Ca3Si2P4 in P2_1/c, n-type carriers
functional: r²SCAN + spin-orbit coupling
remark: The undoped crystal's own electrons and holes change the coefficient by 10 μV/K or more up to 10¹⁸ per cm³ at 900 K, and the second set's often at heavier doping and lower temperature too. Those values hang on the gap, and on giving electrons and holes the same relaxation time. r2SCAN usually makes a gap too narrow. HSE06 gives these bands a gap of 1.52 eV
thermopower at 300 K for a doping level of 1e+18 cm⁻³: -538 μV/K
thermopower at 300 K for a doping level of 1e+19 cm⁻³: -341 μV/K
thermopower at 300 K for a doping level of 1e+20 cm⁻³: -154 μV/K
thermopower at 300 K for a doping level of 1e+21 cm⁻³: -39 μV/K

Na3MoO3F3 in R3, electrons
functional: HSE06 + spin-orbit coupling
thermopower at 300 K for a doping level of 1e+18 cm⁻³: -633 μV/K
thermopower at 300 K for a doping level of 1e+19 cm⁻³: -435 μV/K
thermopower at 300 K for a doping level of 1e+20 cm⁻³: -242 μV/K
thermopower at 300 K for a doping level of 1e+21 cm⁻³: -83 μV/K

C8HCsN4O2 in P-1, holes
functional: r²SCAN + spin-orbit coupling
thermopower at 300 K for a doping level of 1e+18 cm⁻³: 679 μV/K
thermopower at 300 K for a doping level of 1e+19 cm⁻³: 481 μV/K
thermopower at 300 K for a doping level of 1e+20 cm⁻³: 284 μV/K
thermopower at 300 K for a doping level of 1e+21 cm⁻³: 102 μV/K

lead titanium oxide (Pb3TiO5) in P2_1, mobile holes (h⁺)
functional: HSE06 + spin-orbit coupling
thermopower at 300 K for a doping level of 1e+18 cm⁻³: 530 μV/K
thermopower at 300 K for a doping level of 1e+19 cm⁻³: 333 μV/K
thermopower at 300 K for a doping level of 1e+20 cm⁻³: 153 μV/K
thermopower at 300 K for a doping level of 1e+21 cm⁻³: 44 μV/K